DFT results

* tetragonal Cu<sub>2</sub>WTe<sub>4</sub>(001) slab [No. 121]: r²SCAN+rVV10 E<sub>surf</sub> 0.20 J/m2
* trigonal Zn<sub>2</sub>Ge<sub>2</sub>Te<sub>5</sub>(10-13) slab [No. 164]: r²SCAN+rVV10 E<sub>surf</sub> 0.32 J/m2
* tetragonal Co<sub>5</sub>SiB<sub>2</sub>(310) slab [No. 140]: DFT (r2SCAN) E<sub>surf</sub> 2.59 J/m2
* orthorhombic Na<sub>3</sub>VO<sub>4</sub> (trisodium vanadate) [No. 31], (110) facet: DFT (r2SCAN) E<sub>surf</sub> 0.41 J/m2
* orthorhombic Os<sub>2</sub>GaAl<sub>3</sub>(113) slab [No. 38]: DFT (r2SCAN) (remark: may be polar) E<sub>surf</sub> 2.25 J/m2
* triclinic La<sub>4</sub>Sc<sub>4</sub>AsSe<sub>10</sub>Br(10-1) slab [No. 1]: DFT (r2SCAN) E<sub>surf</sub> 0.57 J/m2
* hexagonal ZrAuZn(10-13) slab [No. 194]: DFT (r2SCAN) E<sub>surf</sub> 1.49 J/m2
* ZnGa5ZrN7 [P21], (10-1) surface: DFT (r2SCAN) E<sub>surf</sub> 1.65 J/m2
* monoclinic Sr₂CdWO₆, (10-1)-oriented surface: r²SCAN+rVV10 E<sub>surf</sub> 1.33 J/m2
* Nb(SeO3)F3 [R-3], (0001) surface: r²SCAN+rVV10 E<sub>surf</sub> 0.12 J/m2
* Ca23HgSb8(BO3)8 [P3m1], (0001) surface: DFT (r2SCAN) (remark: perhaps lowered by a distortion) E<sub>surf</sub> 0.86 J/m2
* trigonal Nb<sub>5</sub>WOs<sub>2</sub>(11-22) slab [No. 152]: DFT (r2SCAN) E<sub>surf</sub> 3.10 J/m2
* hexagonal Zr<sub>3</sub>Ta<sub>2</sub>N<sub>4</sub>(21-30) slab [No. 194]: DFT (r2SCAN) E<sub>surf</sub> 2.35 J/m2
* monoclinic Sr<sub>2</sub>CaTeO<sub>6</sub>(11-3) slab [No. 14]: DFT (r2SCAN) E<sub>surf</sub> 1.38 J/m2
* TiTa4N5 [P-62m], (10-10) surface: DFT (r2SCAN) E<sub>surf</sub> 3.18 J/m2
* orthorhombic Zr<sub>3</sub>AlGe<sub>2</sub>Si<sub>3</sub>(021) slab [No. 63]: DFT (r2SCAN) E<sub>surf</sub> 1.71 J/m2
* tetragonal CuAu(112) slab [No. 141]: DFT (r2SCAN) E<sub>surf</sub> 1.10 J/m2
* tetragonal LaB<sub>2</sub>C<sub>2</sub>(112) slab [No. 127]: r²SCAN+rVV10 E<sub>surf</sub> 1.93 J/m2
* Zr5Cd2PbB8 [P3m1], (0001) surface: DFT (r2SCAN) (remark: perhaps lowered by a distortion) E<sub>surf</sub> 0.70 J/m2
* triclinic La<sub>8</sub>PdTa<sub>7</sub>O<sub>31</sub>F(010) slab [No. 1]: DFT (r2SCAN) E<sub>surf</sub> 1.25 J/m2
* Gd3NTe3 [Pnma], (001) surface: DFT (r2SCAN) E<sub>surf</sub> 0.31 J/m2
* CoBe4Al [F-43m], (111) surface, no spin: DFT (r2SCAN) (remark: may be polar) E<sub>surf</sub> 2.47 J/m2
* antiperovskite Ni<sub>3</sub>CuN(100) slab: DFT (r2SCAN) E<sub>surf</sub> 1.70 J/m2
* triclinic LiScHf<sub>4</sub>Zr<sub>15</sub>O<sub>39</sub>(011) slab [No. 1]: DFT (r2SCAN) (remark: may be polar) E<sub>surf</sub> 1.33 J/m2